First-principles data

- Cu2 Hf1 Se3 (space group P2₁/m, monoclinic), isolated sheet, layer number N = 1: r2SCAN+D3(BJ)-ATM energy of cleavage 0.3 J/m2
- Cu2 La1 O4 Y1 (space group P3̄m1, trigonal): GGA-PBEsol Voigt–Reuss–Hill shear modulus 28.58 GPa, VRH-averaged elastic modulus E 79.30 GPa, elastic stiffness constant C11 168.1 GPa, elastic stiffness constant C12 72.27 GPa, elastic stiffness constant C13 88.94 GPa
- Ag1 Ca2 In1 (1 1 0) (space group Pmma, orthorhombic), film thickness 9.1 Å: GGA-PBEsol computed bandgap energy 0.0 eV
- theta-Al₂Cu: WC electronic density of states near the Fermi level (within about 0.4 eV) 0.340 states/eV per atom
- Au4 In1 (space group C2/m, monoclinic), neutral Nᵢ, supercell size: 30 atoms: r²SCAN maximum host-atom displacement 0.321 Å
- C1 Cr2 La1 Si2 (space group P4/mmm, tetragonal), neutral Si_Cr, supercell size: 24 atoms: r²SCAN (remark: doubtful: the cells may be in different spin or electronic states, so their differences needn't come from the stated change) electronic density of states near the Fermi level (within about 0.4 eV) 0.480 states/eV per atom
- Fe4 Nb1 Ti1 (space group F4̄3m, cubic), neutral Nb_Ti, 24-atom cell, μi = μi(pure element): GGA-PBEsol defect formation enthalpy ΔHf 0.4 eV
- L12 TiCo3 (space group Pm-3m): PBEsol+SOC total magnetic moment per atom 0.7 μ_B/atom
- Fe9 Ni1 Pd1 Pt1 (space group Amm2, orthorhombic), neutral Nᵢ, 24-atom cell, μi = μi(pure element): GGA-PBEsol defect formation enthalpy ΔHf -1.2 eV
- F8 Ni1 Pd2 (space group C2/m, monoclinic): GGA-PBEsol (remark: not the ground state) B0 68 GPa
- L12 MnPd₃ (1 1 1), film thickness 6.7 Å: r²SCAN total magnetic moment per atom 1.3 μ_B/atom
- Co1 Fe3 Ni1 (space group R3m, rhombohedral): GGA-PBEsol (remark: not the ground state) lattice parameter along the a axis 2.456 Å, c-axis length 30.51 Å, ρ 8.910 g cm⁻³, mean distance to the closest neighbouring atom 2.450 Å, minimum distance between any two atoms 2.440 Å
- Cu4 Pd1 Pt4 (space group I4/mmm, tetragonal), neutral Hᵢ, supercell size: 27 atoms: GGA-PBEsol electronic density of states near the Fermi level (within about 0.4 eV) 0.751 states/eV per atom
- Cl6 Na2 Zr1 (space group R3̄, rhombohedral): rVV10 volume 26 A^3/atom
- Ca1 Mn1 P2 Rh1 (space group I4̄m2, tetragonal), neutral Mn_P, 25-atom cell, μi = μi(pure element): N12 (remark: doubtful: it includes the strain energy of another functional's geometry) defect formation enthalpy ΔHf 4.3 eV
- Ag1 Ga1 Pd2 (1 1 0) (space group P4/mmm, tetragonal), film thickness 6.2 Å: r²SCAN E_vac − EF 4.5 eV
- Hf1 Ir1 Sn1 (1 1 0) (space group F4̄3m, cubic), film thickness 6.7 Å: mBEEF E_vac − EF 4.3 eV
- Ta2Si (space group Pnma), (100) surface, 13.4 Å film: GGA-PBEsol specific surface energy 3.5 J/m2
- Al5 Cd1 Ga5 O16 (space group Cm, monoclinic), neutral Vac_O (site 4 of 12), 27-atom cell, μi = μi(pure element): LDA (remark: doubtful: it includes the strain energy of another functional's geometry) defect formation enthalpy ΔHf 5.8 eV
- Au1 La2 Pt3 Si4 (space group P4̄m2, tetragonal), neutral Laᵢ, 30-atom cell, μi = μi(pure element): r2SCAN+rVV10 defect formation enthalpy ΔHf 4.8 eV
- As1 Ru1 Se1 (0 0 1) (space group P2₁/c, monoclinic), film thickness 5.7 Å: TASK (remark: doubtful: so small a gap may close between the k-points) computed bandgap energy 0.1 eV
- FeB (space group Cmcm), (100) surface, 8.5 Å film: PBEsol+DMFT largest long-lived d-shell local moment in the paramagnetic state 1.667 μ_B, maximum short-time (τ = 0) d-shell moment 2.238 μ_B
- As1 Ba1 Sc1 (space group P4/nmm, tetragonal), Pb_As, site fraction 1/8: TM electronic density of states near the Fermi level (within about 0.4 eV) 1.062 states/eV per atom
- Sc3Ga5N8 (space group I-4m2): LDA me* 0.27 m_0